Crystal & Case & Theory & Remark & m$_{opt}$,a of the pristine host under rigid-band electron doping to the same carrier concentration [mₑ] & Optical effective mass along b of the undoped host in the rigid-band approximation at the same electron concentration [mₑ] & Electron optical mass parallel to c for the rigid-band host at equal carrier concentration [mₑ] \\
\hline
MgZnO$_{2}$ (Pmc2₁) with 12.5% In substitution for Zn (2.6×10²¹ cm⁻³) & ordered alloy, neutral dopants in a periodic supercell, undoped r2SCAN lattice parameters, without SOC & DFT-r2SCAN & the same calculation in HSE06 missed its lab check & 0.591 & 0.612 & 0.599 \\